{"compound": "Y3Mg3RhCuGa", "space_group": "P-6, hexagonal", "method": "r²SCAN", "ΔH_f [eV/atom]": -0.48}
{"compound": "CsSr2NpO5", "space_group": "Immm, orthorhombic", "method": "r2SCAN+U", "ΔH_f [eV/atom]": -3.00}
{"compound": "La2WO6", "space_group": "P2/c", "method": "r²SCAN", "ΔH_f [eV/atom]": -3.25, "measured": "La2WO6 (phase not stated): formation enthalpy = -2807 kJ/mol"}
{"compound": "NbRh4Pt4", "space_group": "I4/mmm, tetragonal", "method": "r²SCAN", "ΔH_f [eV/atom]": -0.37}
{"compound": "CeZr2MoO8", "space_group": "Cmmm, orthorhombic", "method": "r2SCAN+U", "ΔH_f [eV/atom]": -3.25}
{"compound": "LaNi2Zn4", "space_group": "P4_2/mnm, tetragonal", "method": "r²SCAN", "ΔH_f [eV/atom]": -0.34}
{"compound": "Ba2MgAl2", "space_group": "C2/m, monoclinic", "method": "r²SCAN", "ΔH_f [eV/atom]": -0.17}
{"compound": "PrSm3S6", "space_group": "P2_1/m, monoclinic", "method": "r2SCAN+rVV10", "ΔH_f [eV/atom]": -2.41}